Computed values

According to HSE06 on r²SCAN geometries, an H atom (of a hydroxyl; nearest O at 0.994 and 1.68 Å; its O has Zn at 1.98 Å (which has 5 O), Zn at 2.11 Å (4 O), In at 2.28 Å (5 O)) at an O vacancy holding two H (charge +2; as one H on metal and a hydroxyl; the missing O was bonded to 2 In, 1 Ga and 1 Zn; nearest metals In at 2.1 Å, Zn at 2.2 Å, In at 2.2 Å, Ga at 2.4 Å and Ga at 3.7 Å) in amorphous In-Ga-Zn oxide (In:Ga:Zn = 10:1:1) (remark: such values missed their lab check, which had only other elements; a learned potential made the glass) has a ²H C_Q of 0.207 MHz and a quadrupolar asymmetry of 0.04.
At the RPBE on r²SCAN geometries level, an V atom dissolved interstitially in amorphous Ta36Si14N50 (inserted into the largest voids, then relaxed, average over sites) (remark: not checked against measurements; a learned potential made the glass; the glass settled further at some sites) shows an incorporation energy with respect to bulk V of -0.31 eV.